crystal  space group  system  functional  distance from the Ag atom to its nearest neighbour, Al (charge +1) [Å]  distance from the Ag atom to its nearest neighbour, Al (charge 0) [Å]
cubic ordered AlSb0.125As0.875  F-43m, cubic  interstitial Ag, alloy with ordered site occupancies  DD-RSH-CAM  2.64  2.62